| formula | symmetry | case | functional | result |
|---|---|---|---|---|
| Si$_3$N$_4$ | - | lattice Si atom given an initial recoil energy, β-Si3N4 structure, bonded to 4 N, 182-atom cell at 0 K, kicked along [-0.11 -0.13 0.24 1], 23° from pointing at a bonded neighbour, on a line that passes 0.7 Å from the N atom 1.6 Å ahead, one trajectory after a recoil of 56.3 eV | r2SCAN molecular dynamics | PKA kinetic energy at t = 36.29 fs 1.72 eV; PKA kinetic energy at t = 54.89 fs 1.60 eV; PKA kinetic energy at t = 83.69 fs 4.22 eV; PKA kinetic energy at t = 123.56 fs 0.03 eV; PKA kinetic energy at t = 184.13 fs 0.17 eV; PKA kinetic energy at t = 275.3 fs 0.05 eV |
| Ge | Fd$\bar{3}$m | lattice Ge atom given an initial recoil energy, bonded to 4 Ge, 144-atom cell at 0 K, kicked along [-1 -0.32 -0.49], 54° from pointing at a bonded neighbour, on a line that passes 0.6 Å from the Ge atom 4.7 Å ahead, one trajectory after a recoil of 14.3 eV | r2SCAN molecular dynamics | PKA kinetic energy at t = 58.34 fs 3.59 eV; PKA kinetic energy at t = 91.8 fs 1.39 eV; PKA kinetic energy at t = 133.47 fs 0.27 eV; PKA kinetic energy at t = 200.97 fs 0.26 eV; PKA kinetic energy at t = 298.44 fs 0.27 eV; PKA kinetic energy at t = 447.39 fs 0.06 eV |
| Si | Fd$\bar{3}$m | lattice Si atom given an initial recoil energy, bonded to 4 Si, 144-atom cell at 0 K, kicked about 3° off [210], 38° from pointing at a bonded neighbour, on a line that passes 1.4 Å from the Si atom 3.6 Å ahead, one trajectory after a recoil of 17.2 eV | r2SCAN molecular dynamics | PKA kinetic energy at t = 37.73 fs 1.64 eV; PKA kinetic energy at t = 56.33 fs 0.09 eV; PKA kinetic energy at t = 85.44 fs 0.07 eV |
| SiGe | F$\bar{4}$3m | lattice Si atom given an initial recoil energy, bonded to 4 Ge, 144-atom cell at 0 K, kicked along [-1 1 0.2], 43° from pointing at a bonded neighbour, on a line that passes 0.5 Å from the Si atom 3.9 Å ahead, one trajectory after a recoil of 11.9 eV | r2SCAN molecular dynamics | PKA kinetic energy at t = 415.93 fs 0.10 eV; PKA kinetic energy at t = 619.63 fs 0.04 eV |
| AlN | P63mc | recoiling N atom, wurtzite structure, bonded to 4 Al, 192-atom cell at 0 K, kicked about 3° off [11-20], 38° from pointing at a bonded neighbour, on a line that passes 0.2 Å from the N atom 3.1 Å ahead, one trajectory after a recoil of 20.6 eV | r2SCAN molecular dynamics | PKA kinetic energy at t = 292.53 fs 0.05 eV |